Simulation summary

Within HISS, a neutral Al vacancy (12-fold site) in intermetallic TaNbCo3Al3 in P4mm (32-atom cell) is found to have an electronic DOS in a window of about ±0.4 eV centered on the Fermi energy of 0.364 states/eV per atom, a degree of spin polarisation around E_F of 5.66 %, a net magnetic moment of the simulation cell (spin only) of 20.97 μB and a highest spin magnetic moment among all atomic sites of 2.215 μB.